Computed values

Ag2 La1 Y1 [No. 225] by PET-OMat-S (machine-learned potential) -> modulus of rigidity (Hill average) 15.52 GPa, Hill-averaged Young's modulus 42.64 GPa, elastic stiffness coefficient c11 76.67 GPa, elastic stiffness coefficient c12 46.00 GPa, elastic stiffness coefficient c44 15.65 GPa, Voigt-Reuss-Hill Poisson ratio ν_VRH 0.374
Nb3 Ta3 Zn2 [No. 148], superlattice period 2 + 2 by SevenNet-0 (machine-learned potential) -> modulus of rigidity (Hill average) 35.93 GPa, Hill-averaged Young's modulus 100.7 GPa, Voigt-Reuss-Hill Poisson ratio ν_VRH 0.401, polycrystalline longitudinal sound velocity 4.352 km s⁻¹, transverse elastic wave velocity in the polycrystal 1.770 km s⁻¹, Debye temperature derived from elastic moduli 231.0 K